a learned potential, harmonic, on a structure that the potential relaxed and DFT didn't run on calcium orthostannate in Pbam finished: lowest optical phonon at Γ (negative if imaginary) by a learned potential = 110 cm⁻¹, highest phonon at Γ without the LO shift by a learned potential = 645 cm⁻¹, lowest phonon among the waves that double the cell (negative if imaginary) by a learned potential = 69 cm⁻¹, most imaginary phonon (negative, or 0 if there is none) by a learned potential = 0 cm⁻¹, top of the phonon spectrum by a learned potential = 698 cm⁻¹, mean phonon frequency by a learned potential = 344 cm⁻¹
a learned potential, harmonic, on a structure that the potential relaxed and DFT didn't run on Y5Au2Si2 in Cmce finished: lowest optical phonon at Γ (negative if imaginary) by a learned potential = 46 cm⁻¹, highest phonon at Γ without the LO shift by a learned potential = 301 cm⁻¹, lowest phonon among the waves that double the cell (negative if imaginary) by a learned potential = -12 cm⁻¹, most imaginary phonon (negative, or 0 if there is none) by a learned potential = -12 cm⁻¹, top of the phonon spectrum by a learned potential = 302 cm⁻¹